Within r2SCAN+SOC, neutral Hf on the Sc site in HfSc2B6 (#191) (27-atom cell) is found to have a N(E) within ~0.4 eV of EF of 0.215 states/eV per atom.